Simulation summary

formula	space group	system	functional	remark	result
Hf2VW3	P4/mmm, No. 123	-	r2SCAN meta-GGA	-	electronic density of states near the Fermi level (within about 0.2 eV) 1.251 states/eV per atom
CrFeH	Pmma, No. 51	-	GAM	-	electronic density of states near the Fermi level (within about 0.2 eV) 0.838 states/eV per atom
La2InO2	I4/mmm, No. 139	under biaxial strain of +1.6% in the (001) plane, other dimensions fixed	DFT (PBEsol)	doubtful: the average over energy may be far from the value at the Fermi level itself, and can even change the other way	electronic density of states near the Fermi level (within about 0.2 eV) 0.982 states/eV per atom
Sc2TaC2	C2/c, No. 15	under biaxial strain of -3% in the (001) plane, other dimensions fixed	r²SCAN+SOC	-	electronic density of states near the Fermi level (within about 0.2 eV) 0.328 states/eV per atom; E_strain 32.16 meV/atom; avg. in-plane stress (+ = tension) -12.68 GPa